{"compound": "PrNiO3", "space_group": "Pnma", "method": "r2SCAN meta-GGA", "spin-wave stiffness constant D [meV Å²]": 463, "exchange stiffness constant [pJ/m]": 3.3}
{"compound": "Ba3Ru2O7", "space_group": "I4/mmm", "method": "r2SCAN meta-GGA", "spin-wave stiffness constant D [meV Å²]": 165, "exchange stiffness constant [pJ/m]": 1.6}
{"compound": "tetragonal Cs2RhBr2Cl4", "space_group": "I4/mmm", "method": "r2SCAN meta-GGA", "spin-wave stiffness constant D [meV Å²]": 396, "exchange stiffness constant [pJ/m]": 0.60}
{"compound": "orthorhombic FeIrSi", "space_group": "Pnma", "method": "r2SCAN meta-GGA", "spin-wave stiffness constant D [meV Å²]": 286, "exchange stiffness constant [pJ/m]": 8.3}
{"compound": "monoclinic Na5TeO6", "space_group": "C2/m", "method": "r2SCAN meta-GGA", "spin-wave stiffness constant D [meV Å²]": 188, "exchange stiffness constant [pJ/m]": 0.51}
{"compound": "CsCr5Se8", "space_group": "C2/m", "method": "r2SCAN meta-GGA", "spin-wave stiffness constant D [meV Å²]": 70, "exchange stiffness constant [pJ/m]": 1.3}
{"compound": "cubic VMn", "space_group": "Pm-3m", "method": "r2SCAN meta-GGA", "remark": "may be wrong, to judge by measurements", "spin-wave stiffness constant D [meV Å²]": 19200, "exchange stiffness constant [pJ/m]": 62}
{"compound": "Sr2MnRhO6", "space_group": "I4/m", "method": "r2SCAN meta-GGA", "spin-wave stiffness constant D [meV Å²]": 309, "exchange stiffness constant [pJ/m]": 4.4}